{"formula": "free-standing (-111) slab of monoclinic (P21/c) ZrO2 with 6 cation layers", "case": "no adsorbates, 1 Nb substituting for Zr and 1 N substituting for O per 44 Å² supercell, dopants in the second cation plane", "xc": "PBEsol on r²SCAN+rVV10 geometries", "remark": "the same calculation in r2SCAN+rVV10 missed its lab check", "segregation energy from the film's middle (negative if favorable) [eV per Nb]": -0.154}